Computed values

Q: What does r2SCAN meta-GGA give for orthorhombic LiWO2(PO4) (space group Pna2_1, #33)?
A: The formation energy is -2.3 eV/atom.

Task: estimate the r2SCAN meta-GGA result for the (2 1 1) face of cubic Mn4Ir7Ge6 (space group Im-3m, #229).
Answer: surface energy σ 1.6 J m-2

Q: What does r2SCAN meta-GGA give for the (02-21) surface of Hf2NiAl3 (space group R-3m) (no spin)?
A: The surface energy σ is 2.0 J m-2.

Task: estimate the r²SCAN+rVV10 result for the (1 0 0) face of monoclinic In4Sb2Se9 (space group P2_1/m, #11).
Answer: surface energy σ 0.4 J m-2